First-principles data

crystal	symmetry	method	atomic volume [Å³/atom]
AgDyO₂	I4₁/amd	GGA-PBE	15